Simulation summary

Zr2Ag3 (space group P4/nmm), ε_biax = -2% in the (100) plane | mBEEF | N(E) within ~0.2 eV of E_F: 0.546 states/eV per atom
Hf3Si2 (space group P4/mbm), ε_biax = +0.5% in the (001) plane | LDA | N(E) within ~0.2 eV of E_F: 0.734 states/eV per atom
Nb3In (space group Cmmm) | GGA-PBEsol | N(E) within ~0.2 eV of E_F: 0.985 states/eV per atom | average Fermi velocity: 4.282 10⁵ m/s | directionally averaged bare plasma frequency: 5.826 eV | ⟨ρλ⟩ (orientational average): 7.894 10⁻¹⁶ Ω m²
WGeSi (space group P-62m) | r²SCAN | N(E) within ~0.2 eV of E_F: 0.531 states/eV per atom
Zr2SSe2Te (space group Cm), -0.5% [010] uniaxial strain | r²SCAN+D3(BJ) | N(E) within ~0.2 eV of E_F: 0.059 states/eV per atom | strain energy per atom: 0.232 meV atom⁻¹ | uniaxial stress (tension positive): -0.494 GPa
Zr4GaC2S (space group P-6m2) | vdW-DF3-opt1 | N(E) within ~0.2 eV of E_F: 0.283 states/eV per atom
Ge3C (space group P63mc) | LDA | N(E) within ~0.2 eV of E_F: 0.186 states/eV per atom
Ti2WCu (space group P4/mmm), on the lattice of Ti2WAl | HSE06 | N(E) within ~0.2 eV of E_F: 0.777 states/eV per atom | average Fermi velocity: 4.080 10⁵ m/s
Nb2Hf2GeSi (space group P4mm) | HSE06 | N(E) within ~0.2 eV of E_F: 0.527 states/eV per atom
CaCu2Zn2 (space group I4/mmm) | AM05 | N(E) within ~0.2 eV of E_F: 0.442 states/eV per atom
VAgSi2 (space group P4/mmm) | WC | N(E) within ~0.2 eV of E_F: 0.553 states/eV per atom
VPd (space group P4/mmm) | GGA-PBEsol | N(E) within ~0.2 eV of E_F: 0.919 states/eV per atom | average Fermi velocity: 3.943 10⁵ m/s | VRH shear modulus G: 105.9 GPa | VRH-averaged elastic modulus E: 274.4 GPa | elastic constant C11: 437.5 GPa | elastic constant C12: 76.70 GPa